DFT results

compound	case	theory	remark	result
hydroxylated monoclinic HfO2(-111), with 2.3 terminal OH, 2.3 bridging OH and 2.3 H2O per nm²	O atom (bonded to Mo, and to Hf of the surface) of intact adsorbed MoO2Cl2, coverage 0.76 per nm²	PBEsol ΔSCF on r2SCAN+rVV10 geometries	its lab check passed, but had no case like this; a bond of the surface opens	O 1s BE (vs. E_vac of the adsorbate-free surface, one-point calibration to experiment) 535.77 eV; XPS chemical shift of O 1s from the substrate component 0.89 eV
α-cristobalite SiO2(101) with 4.9 single silanols per nm²	surface O atom (bonded to Si, and to Cu of the adsorbate; 0.2 Å below the adsorbate-free surface's top heavy atom) beside the adsorbed product of the step O-H* + Cu(acac)2 → O-Cu(acac)* + Hacac, coverage 0.61 per nm²	r2SCAN ΔSCF on r2SCAN+rVV10 geometries	its lab check passed, but had no case like this; the product may have lower forms	O 1s BE (vs. E_vac of the adsorbate-free surface, one-point calibration to experiment) 536.08 eV; XPS chemical shift of O 1s from the substrate component -1.90 eV; initial-state contribution to the O 1s core-level shift relative to the substrate peak -1.08 eV; final-state (screening) contribution to the O 1s binding energy shift from the substrate line -0.82 eV
hydroxylated wurtzite ZnO(0001), with 5.6 bridging OH per nm²	surface O atom (bonded to Zn, and to Sn of the adsorbate; 0.7 Å above the adsorbate-free surface's top heavy atom) beside the adsorbed product of the step O-H* + Sn(tBu)(NMe2)3 → O-Sn(tBu)(NMe2)2* + HNMe2, coverage 0.92 per nm²	PBEsol ΔSCF on r2SCAN+rVV10 geometries	its lab check passed, but had no case like this; the slab has an unscreened polarization field; the slab's own field lowers the top's lines by roughly 0.2 eV against the substrate's; the product may have lower forms	O 1s BE (vs. E_vac of the adsorbate-free surface, one-point calibration to experiment) 532.29 eV; XPS chemical shift of O 1s from the substrate component -1.24 eV
monoclinic ZrO2(001) hydroxylated to 7.5 bridged OH groups/nm²	surface O atom (bonded to 2 Zr, and to Hf of the adsorbate; 0.3 Å below the adsorbate-free surface's top heavy atom) beside the adsorbed product of the step O-Hf(C5H5)(NMe2)2* + H2O → O-Hf(C5H5)(NMe2)(OH)* + HNMe2 (earlier: HfCp(NMe2)3 binds at O-H and loses NMe2 as HNMe2), surface concentration Γ = 0.93 nm⁻²	PBEsol ΔSCF on r2SCAN+rVV10 geometries	its lab check passed, but had no case like this; the product may have lower forms	O 1s BE (vs. E_vac of the adsorbate-free surface, one-point calibration to experiment) 535.12 eV; XPS chemical shift of O 1s from the substrate component -0.01 eV